Computed values

At the DFT-r2SCAN level, Sn2CGe [Pmn21] shows a density of states within about 0.2 eV of the Fermi energy of 0.057 states/eV per atom.
According to DFT-r2SCAN, the neutral point defect As_i in Al3NPAs [No. 44] (30-atom cell) has a total magnetic moment per cell of 1 Bohr magnetons and a maximum local spin moment of 0.277 Bohr magnetons.
According to DFT-PBE, SnSi2Ge [No. 156] has a cell volume per atom of 24.9 Å³ per atom.
According to DFT-r2SCAN, a (0001) slab of bismuth (about 8 Å thick, with Sb for the outermost Bi) has a calculated E_gap of 0.00 eV.
According to DFT-PBEsol, In substituting for Pd in PdNi [R-3m] (25% In) (remark: doubtful) has a total magnetic moment per cell of 2.096 Bohr magnetons.
According to DFT-PBEsol, a (11-20) slab of dicalcium nitride (about 9 Å thick, with Sr for the outermost Ca) has a density of states within about 0.2 eV of the Fermi energy of 0.388 states/eV per atom.
At the DFT-PBE level, Cs2Ca2Br5Cl [No. 139] shows an effective mass of electrons of 0.35 m_e.
At the DFT-PBE level, a calcium carbide-II(010) slab [No. 15] (4.1 Å film) (remark: doubtful: it includes the strain energy of another functional's geometry) shows an E_surf of 0.76 J/m^2.